compound & symmetry & case & theory & remark & result \\
\hline
MoCl$_{6}$ & Im-3m, cubic & - & LDA & - & V/N 30.7 A^3/atom \\
In$_{2}$B$_{3}$N$_{5}$ & C2, monoclinic & - & GGA-PBEsol & - & m$_{h}$* (harmonic average over directions) 0.929 m₀ \\
MoNbAl$_{4}$ & P2, monoclinic & at 5 GPa & GGA-PBE & - & V/N 15.6 A^3/atom \\
Be$_{2}$MnV$_{2}$O$_{6}$ & Pnnm, orthorhombic & - & PBE+U & - & highest spin magnetic moment among all atomic sites 4.590 μ_B \\
Ti$_{3}$CuAl$_{2}$ & P2/m, monoclinic & +1% biaxial strain parallel to (001) & GGA-PBE & - & D(E) averaged from about 0.2 eV below to about 0.2 eV above E$_{F}$ 1.014 states/eV per atom; spin polarisation of the electronic states near the Fermi level -6.33 %; highest spin magnetic moment among all atomic sites 0.323 μ_B; ΔE vs. the undeformed cell 2.089 meV atom⁻¹; direction-averaged in-plane stress σ$_{ip}$ (positive for tension) 2.183 GPa \\
Pb$_{5}$As$_{3}$H & P6$_{3}$/mcm, hexagonal & - & PET-OMAD-S (machine-learned potential) & without LO-TO splitting & highest Γ-point phonon frequency 238 cm^-1 \\
ordered Hf$_{0.375}$Ti$_{0.625}$Si & Pm, monoclinic & - & GGA-PBE & - & D(E) averaged from about 0.4 eV below to about 0.4 eV above E$_{F}$ 0.391 states/eV per atom \\
ordered CsCl$_{0.5}$Br$_{0.5}$ & P4/mmm, tetragonal & +2.4% biaxial strain parallel to (001) & PBE+D3(BJ) & without LO-TO splitting & highest Γ-point phonon frequency 116 cm^-1 \\